First-principles data

Crystal & Space group & System & Functional & Remark & Result \\
\hline
hexagonal N1 Ta1 & No. 189 & Na impurity, chemical potentials bounded by the elemental phases or spontaneous vacancy formation, competing compounds not considered & optB86b-vdW on r2SCAN geometries & not checked against measurements; may not be converged with the cell's size; this route is in doubt & equilibrium activation energy of diffusion as an interstitial, from its most stable site (Ta-rich) 8.93 eV; equilibrium activation energy of diffusion as an interstitial, from its most stable site (N-rich) 11.61 eV \\
orthorhombic Si2 Zr1 & No. 63 & W impurity, chemical potentials bounded by the elemental phases or spontaneous vacancy formation, competing compounds not considered & PBEsol on r2SCAN geometries & not checked against measurements & equilibrium activation energy of diffusion as an interstitial, from its most stable site (Zr-rich) 3.82 eV; equilibrium activation energy of diffusion as an interstitial, from its most stable site (Si-rich) 4.79 eV \\
WC & P-6m2 & dissolved Re, rich limits set by the pure elements or spontaneous vacancies, ignoring other compounds & optB86b-vdW on r2SCAN geometries & not checked against measurements & equilibrium activation energy of diffusion as an interstitial, from its most stable site (W-rich) 12.94 eV; equilibrium activation energy of diffusion as an interstitial, from its most stable site (C-rich) 13.43 eV \\
hexagonal B2 Zr1 & No. 191 & Os impurity, chemical potentials bounded by the elemental phases or spontaneous vacancy formation, competing compounds not considered & r2SCAN & not checked against measurements; may not be converged with the cell's size; this route is in doubt & equilibrium activation energy of diffusion as an interstitial, from its most stable site (Zr-rich) 7.80 eV; equilibrium activation energy of diffusion as an interstitial, from its most stable site (B-rich) 10.44 eV \\
tetragonal N5 Ta4 & No. 87 & Cd impurity, chemical potentials bounded by the elemental phases or spontaneous vacancy formation, competing compounds not considered & RPBE on r2SCAN geometries & not checked against measurements; this route is in doubt & equilibrium activation energy of diffusion as an interstitial, from its most stable site (Ta-rich) 4.80 eV; equilibrium activation energy of diffusion as an interstitial, from its most stable site (N-rich) 5.52 eV \\
trigonal N1 Ta2 & No. 162 & Ge impurity, chemical potentials bounded by the elemental phases or spontaneous vacancy formation, competing compounds not considered & optB86b-vdW on r2SCAN geometries & not checked against measurements; a lower, disordered structure isn't counted; this route is in doubt & equilibrium activation energy of diffusion as an interstitial, from its most stable site (Ta-rich) 3.71 eV; equilibrium activation energy of diffusion as an interstitial, from its most stable site (N-rich) 5.15 eV \\
hexagonal N1 V1 & No. 187 & Rh impurity, chemical potentials bounded by the elemental phases or spontaneous vacancy formation, competing compounds not considered & RPBE on r2SCAN geometries & not checked against measurements & equilibrium activation energy of diffusion as an interstitial, from its most stable site (V-rich) 8.18 eV; equilibrium activation energy of diffusion as an interstitial, from its most stable site (N-rich) 10.13 eV \\
cubic C1 Ta1 & No. 225 & Ir impurity, chemical potentials bounded by the elemental phases or spontaneous vacancy formation, competing compounds not considered & RPBE on r2SCAN geometries & not checked against measurements & equilibrium activation energy of diffusion as an interstitial, from its most stable site (Ta-rich) 7.37 eV; equilibrium activation energy of diffusion as an interstitial, from its most stable site (C-rich) 7.78 eV \\